{"formula": "VNbO4", "sg": "C2/m", "case": "(001) facet, 18.7 Å film", "xc": "HISS", "remark": "doubtful: this k-mesh is coarse for a metal", "electron affinity [eV]": 2.93}